With DFT-PBEsol, we obtain for Ta2NbWSe8 [P2/m] a mean density of states in a window of roughly ±0.4 eV centred on E$_{F}$ of 0.632 states/eV per atom.
Calculations on NbSn$_{3}$Se$_{8}$ [P$\bar{6}$m2] (+2.4% uniaxial strain along [11-20], other dimensions held) with PBE+D3(BJ) yield a mean density of states in a window of roughly ±0.4 eV centred on E$_{F}$ of 0.468 states/eV per atom, a strain energy of 0.239 meV per atom and a uniaxial stress (tension positive) of 0.894 GPa.